Compound, Theory, Result
TiSi2(001) [Fddd]/cubic Cs2PbCl6(111) junction, r²SCAN+rVV10, minimum interfacial distance 2.32 Å; interface dipole -1.43 eV
rhombohedral Zr3O(10-11)/orthorhombic GeSe(001) junction, r²SCAN+rVV10, minimum interfacial distance 2.48 Å; interface dipole -1.11 eV
hexagonal Hf(0001)/trigonal Ba3MgNb2O9(0001) junction, r²SCAN+rVV10, minimum interfacial distance 2.08 Å; interface dipole 3.58 eV
cubic TiRe(100)/tetragonal La2O2Te(101) junction, r²SCAN+rVV10, minimum interfacial distance 1.98 Å; interface dipole 3.19 eV
I4/mcm CuAl2(110) on P3121 AlPO4(0001), r²SCAN+rVV10, minimum interfacial distance 1.82 Å; interface dipole -1.25 eV
tetragonal La2BiO2(101)/tetragonal LaOF(101) junction, r²SCAN+rVV10, minimum interfacial distance 2.40 Å; interface dipole -0.27 eV
cubic HfC(100)/rhombohedral NaTmS2(0001) junction, r²SCAN+rVV10, minimum interfacial distance 2.50 Å; interface dipole 1.31 eV
"cubic CuI(100)/tetragonal ZnSnAs2(100) junction, coincidence cell 3", r²SCAN+rVV10, minimum distance across the interface 2.30 Å
Pnma HfSi(001) on P63mc CdS(11-20), r²SCAN+rVV10, minimum interfacial distance 2.38 Å; interface dipole -0.89 eV
hexagonal LaZn5(10-10)/cubic CsPbBr3(100) junction, r²SCAN+rVV10, minimum interfacial distance 2.70 Å; interface dipole -1.05 eV
rhombohedral Ni3Se2(10-11)/cubic ZnAl2O4(100) junction, r²SCAN+rVV10, minimum interfacial distance 1.91 Å; interface dipole -1.05 eV
orthorhombic CuSe2(010)/cubic BaSnO3(110) junction, r²SCAN+rVV10, minimum interfacial distance 1.82 Å; interface dipole 0.29 eV
cubic ErMg(100)/orthorhombic MgTi2O5(001) junction, r²SCAN+rVV10, minimum interfacial distance 2.06 Å; interface dipole -0.98 eV
cubic HoMg(110)/cubic Y2O3(110) junction, r²SCAN+rVV10, minimum interfacial distance 2.14 Å; interface dipole 2.64 eV
tetragonal Nb5Te4(100)/monoclinic AlGa3N4(010) [wurtzite (11-20)] junction, r²SCAN+rVV10, minimum interfacial distance 2.91 Å; interface dipole -0.52 eV
hexagonal NbAu2(11-20)/cubic GaN(110) junction, r²SCAN+rVV10, minimum interfacial distance 1.95 Å; interface dipole 0.47 eV